| compound | space group | method | result |
|---|---|---|---|
| Ba2PdCu2 | C2/m | r2SCAN meta-GGA | unscreened plasma energy of free electrons 2.74 eV; least unscreened plasma energy over polarisations 2.33 eV; lowest plasmon 6.51 eV; plasmonic quality −ε1/ε2 at 633 nm 0.10; sunlight absorbed by an opaque piece 50 %; daylight through a 10 nm film 40 % |
| Ac$_3$PtO$_6$ (actinium platinum oxide) | #10 | r2SCAN shifted to the HSE06 gap | calculated onset above band gap 0.08 eV; onset of direct absorption at 10 per μm 1.94 eV; direct absorption at 589 nm 1.9 per μm; efficiency of an ideal solar cell 0.5 μm thick by direct absorption 23.4 % |
| MgMnSb (magnesium manganese antimonide) | #129 | r2SCAN meta-GGA | states at Fermi level with spin-orbit coupling 0.33 per eV per atom |
| ScCrCo$_2$Sb$_2$ (scandium chromium cobalt antimonide) | #31 | r2SCAN meta-GGA | plasma frequency 2.39 eV; rms Fermi velocity 2.86 ×10⁵ m/s; resistivity times mean free path 27.6 ×10⁻¹⁶ Ω m²; lowest plasma frequency 1.73 eV; highest plasma frequency 2.79 eV; resistivity times mean free path along best axis 17.5 ×10⁻¹⁶ Ω m² |
| BaPtSeO$_6$ | #149 | r2SCAN shifted to the HSE06 gap | refractive index at 589 nm (across c) 2.18; refractive index at 589 nm (along c) 1.98 |
| Ba$_3$PuTi$_2$O$_9$ (barium plutonium titanium oxide) | #164 | r2SCAN meta-GGA | electron density of states mass 8.2 m_e; effective density of conduction states at 300 K 5.9e+20 per cm³; distance to the next conduction band of its spin 0.24 eV; hole mass 17 m_e; hole density of states mass 8.3 m_e; effective density of valence states at 300 K 6e+20 per cm³ |
| Mg-Au-Zn compound MgAuZn | #107 | r2SCAN meta-GGA | formation energy -0.37 eV per atom |
| Na$_3$Sc$_3$ZrS$_8$ (sodium scandium zirconium sulfide) | #166 | r2SCAN meta-GGA | formation energy -1.98 eV per atom |